Simulation summary

crystal; space group; functional; remark; mixing energy relative to RuIn₂ and RuPb₂ in the P4/mmm structure [meV/atom]
Ru2In3Pb; Fmmm; r2SCAN+SOC; doubtful: the cell and its end members may not have kept one structure; 16.39
Ru₂InPb₃; Fmmm, orthorhombic; PBEsol; doubtful: the cell and its end members may not have kept one structure; 15.11